Computed values

crystal & symmetry & case & functional & remark & result & lab value \\
\hline
K6Si2O7 & P21/c & - & DFT-LDA & doubtful & m$_{h}$* (harmonic average over directions) 7.888 m₀ & - \\
GePt$_{8}$Si$_{3}$ & P2/m & - & DFT (PBEsol) & - & lowest optical phonon frequency at Γ (imaginary shown as negative) 43.46 1/cm & - \\
ZrSiS4 & R-3m & - & LAK & - & calculated energy gap 0.0 eV & - \\
Nd$_{2}$Tl$_{3}$Zn$_{3}$ & Pmmm & - & PET-OMat-S (machine-learned potential) & - & lowest optical phonon frequency at Γ (imaginary shown as negative) 32.96 1/cm & - \\
Hf3ZrN4 & Cmmm & - & DFT (PBE) & - & lattice parameter a 6.438 Å; cell length b 9.103 Å; c lattice constant 3.216 Å; calculated density 12.03 g/cc; avg. NN distance r$_{NN}$ 2.259 Å; shortest N–X distance (X in the first shell) 2.242 Å & - \\
zinc-blende CdSe & F-43m & +2% biaxial strain in the (001) plane, other dimensions held & PBEsol0 & - & calculated energy gap 1.7 eV & unstrained CdSe (zincblende, F-43m): band gap = 1.7 eV (300 K) \\
GeRu$_{4}$Si$_{3}$ & Pm & - & r2SCAN meta-GGA & - & density of states N(E) averaged over approximately E$_{F}$ ± 0.2 eV 0.640 states/eV per atom & - \\
BrIn$_{2}$Ni$_{3}$P & R3m & biaxial ε$_{∥}$ = -2%, (0001) plane & DFT (PBEsol) & - & density of states N(E) averaged over approximately E$_{F}$ ± 0.2 eV 0.467 states/eV per atom; strain energy per atom 6.857 meV per atom; mean biaxial stress (tension positive) -3.339 GPa & - \\
Cd$_{3}$In$_{2}$ & P$\bar{3}$m1 & - & PET-OMAD-S (machine-learned potential) & - & heat of formation 0.1 eV atom⁻¹ & - \\
GaMgN$_{4}$ScSn & Pm & - & DFT (PBE) & - & volume 14 A^3/atom & - \\
Al$_{4}$As$_{2}$PSb & R3m & +0.5% [0001] uniaxial strain & MACE-MPA-0 (machine-learned potential) & - & lowest optical phonon frequency at Γ (imaginary shown as negative) 53.59 1/cm & - \\
19H-CSi & - & +4.5% [0001] uniaxial strain, lateral dimensions fixed & DFT (PBEsol) & doubtful & strain energy per atom 33.16 meV per atom & - \\
GeO$_{8}$SiTi$_{2}$ & Imm2 & biaxial ε$_{∥}$ = -3%, (001) plane & r2SCAN meta-GGA & - & calculated minimum direct energy gap 1.969 eV & - \\
HfZrCrN3 & Imm2 & at 4 GPa & DFT (PBE) & doubtful & density of states N(E) averaged over approximately E$_{F}$ ± 0.2 eV 0.419 states/eV per atom & - \\
SeTe$_{2}$Zn$_{3}$ & P3m1 & biaxial ε$_{∥}$ = -2%, (0001) plane & r2SCAN meta-GGA & - & strain perpendicular to the (0001) plane 1.073 % & - \\
GaP & - & keeping the AlP lattice & GW (G0W0 from LDA) & - & calculated minimum direct energy gap 2.307 eV & unstrained GaP (zincblende, F-43m): smallest direct gap = 2.78 eV (300 K) \\